DFT (PBEsol) predicts that a Nb substitutional on Ga (Nb_{Ga}) in β-Ga₂O₃ (six-fold coordinated Ga site, charge +1, 1 unpaired spin) has a d(Nb–O) for the 5th–6th nearest O atoms of 2.14 Å and a bond-stretching force constant k between Nb and its 5th through 6th closest O atoms of 4.2 eV/Å².